First-principles data

At the DD-RSH-CAM level, a S-for-Te substitution (S_Te) in monoclinic BiSbTe3 in P2/m (an ordered alloy, on the 2n site with 1 Sb + 2 Bi neighbours at a mean 3.04 Å) (remark: this method missed its lab check) shows an only stable charge state q of 0.00 e.
At the DD-RSH-CAM level, a P-for-Sb substitution (P_Sb) in cubic ordered AlSb0.125As0.875 in F-43m (an ordered alloy) shows an only stable charge state q of 0.00 e.
According to HSE06, a Ca-for-Cd substitution (Ca_Cd) in wurtzite CdS in P6_3mc has an only stable charge state q of 0.00 e.
At the DD-RSH-CAM level, an Er-for-Bi substitution (Er_Bi) in tellurobismuthite (Bi2Te3) (remark: this method missed its lab check) shows an only stable charge state q of 0.00 e.
According to HSE06, Gd on In's site in In3AlAs4 in P-43m (an ordered alloy) has an only stable charge state q of 0.00 e.
At the DD-RSH-CAM level, a B-for-Al substitution (B_Al) in tetragonal ordered AlSb0.5As0.5 in P-4m2 (an ordered alloy) shows an only stable charge state q of 0.00 e.
At the DD-RSH-CAM level, an O-for-Se substitution (O_Se) in alpha-GeSe in Pnma shows an only stable charge state q of 0.00 e.
According to DD-RSH-CAM, an Er-for-Al substitution (Er_Al) in AlSb (remark: a further charge may be stable) has an only stable charge state q of 0.00 e.
According to DD-RSH-CAM, a Sc-for-Ga substitution (Sc_Ga) in GaSb has an only stable charge state q of 0.00 e.
At the r2SCAN+rVV10 with HSE06 band edges level, interstitial K in cristobalite-like GeSe2 in I-42d (remark: a lower state may be missing; the carriers may be the host's own; a further charge may be stable) shows an only stable charge state q of 1 e.
According to HSE06, a Nb-for-Al substitution (Nb_Al) in tetragonal ordered Ga0.5Al0.5Sb in P-4m2 (an ordered alloy) has an only stable charge state q of 0.00 e.